Calculated properties

Fe3Cd (space group #132) / DFT (r2SCAN) / magnetic moment: 2.04 μB per atom
BaNb2O3 (space group #63) / DFT (r2SCAN) / volume: 15.1 Å3/atom
AuGa (space group #62) / DFT (r2SCAN) / B0: 101 GPa
SrLaMnSbO6 (space group #7) / r²SCAN+U / formation energy: -2.73 eV/atom
Ta4SeS7 (space group #164) / r²SCAN+rVV10 (remark: the magnetic order is undecided) / magnetic moment: 0.00 μB per atom
TlY16Ni14PaO56 (space group #12) / r²SCAN+U / magnetic moment: 0.00 μB per atom
(110)-oriented HfGe7Se16 surface (space group #81) / r²SCAN+rVV10 / γ_surf: 0.50 J/m^2
Zr3Ta2Ga3C (space group Cmcm), (011) surface / DFT (r2SCAN) / E_vac − EF: 3.76 eV